In2Ga3Al3P8 (Pm), Ti substituting for Al (site 2 of 3), 1 in 6 / r2SCAN+rVV10 / substitution energy 0.8 eV